According to DD-PBE0 on HSE06 geometries, Cr_Al in alpha-aluminium oxide (R-3c, no. 167) (charge +1, spin 1, about C1 symmetry, nucleus: Cr with 6 O at 1.84 to 1.96 Å, part of the defect and with the most spin) (remark: transition-metal guests' couplings missed their lab check; the orbital term is left out, and may be large) has an isotropic ⁵³Cr hyperfine coupling constant of 29.0 MHz and a ⁵³Cr dipolar hyperfine coupling A_dip (A∥ = A_iso + 2A_dip) of 10.2 MHz.